Simulation summary

1. VCd2AsO7 (C2/m), C2/m order with 0% unlike pairs: DFT (LDA) mean atomic volume 13.5 Å³ per atom